HSE06 ΔSCF predicts that an O atom (bonded to 3 Al at 1.74 to 1.84 Å; 2.1 Å from the defect's centre; 1.8 Å into the amorphous Al2O3 from the interface) at an O vacancy (charge 0; 0.5 Å into the amorphous Al2O3 from the interface) in a stack of a-Al2O3/a-SiO2 stack (remark: atoms' shifts narrowly missed their lab check; one small model of the interface) has an EB − ⟨EB⟩ for O 1s (average taken inside the amorphous Al2O3 without the defect) of 0.15 eV. PBEsol ΔSCF on HSE06 geometries predicts that an O atom (bonded to 3 Hf at 1.97 to 2.66 Å; 2.8 Å from the defect's centre; 2.5 Å into the amorphous HfO2 from the SiO2/HfO2 interface nearest the channel's upper face) at an O vacancy (charge 0; 2.9 Å into the amorphous HfO2 from the SiO2/HfO2 interface nearest the channel's upper face) in a stack of HfO2/SiO2 bilayer on (110) silicon (remark: atoms' shifts narrowly missed their lab check; one small model of the interface; includes this model's interface dipole; not converged with the cell's size) has an O 1s CLS vs. the average BE in the interior of the defect-free a-SiO2 layer atop the channel of -2.07 eV and a ΔEIS(O 1s) relative to the mean line in defect-free amorphous SiO2 on the channel's upper face of -0.61 eV. r2SCAN ΔSCF on HSE06 geometries predicts that an O atom (bonded to 2 Si at 1.66 Å with an angle of 165°; 3.2 Å from the defect's centre; 2.8 Å into the amorphous SiO2 from the SiO2/HfO2 interface nearest the channel's lower face) at a Si dangling bond (backed by two Ge and one Si) with added F (charge 0; at the Si0.75Ge0.25/SiO2 interface at the channel's lower face) in a stack of Si0.75Ge0.25(001) channel strained to Si with HfO2/SiO2 as gate dielectric (remark: atoms' shifts narrowly missed their lab check; one small model of the interface; the alloy is an ordered stand-in) has an O 1s core-level shift (CLS) referenced to the same atom in the defect-free cell of -0.04 eV. r2SCAN ΔSCF on r2SCAN+rVV10 geometries gives an O atom (bonded to Ru) of intact adsorbed RuO4 on bare hexagonal La2O3(0001) (coverage 0.83 per nm²) (remark: not checked against measurements; a little less sure, as it converged slowly) an EB(O 1s) − EB(O 1s, O bonded to Ru in RuO4 gas) of -4.57 eV and an O 1s BE shift due to final-state effects, referenced to O bound to Ru in RuO4 vapor of -3.37 eV.